Calculated properties

Ba3 Nb2 O9 Pu1 [P-3m1, #164] by r2SCAN -> formation energy -3.19 eV/atom
Cs1 Mn1 S3 Y1 [Cmcm, #63] by r²SCAN+rVV10 -> distance to the next valence band of its spin 0.00 eV
Bi1 In7 Mg4 [C2/m, #12] by r2SCAN -> mean Bader charge (Mg) 1.38 e, mean Bader charge (In) -0.66 e, mean Bader charge (Bi) -0.93 e
La1 Se3 V1 [Pnma, #62] by HSE06 -> calculated least direct gap 0.70 eV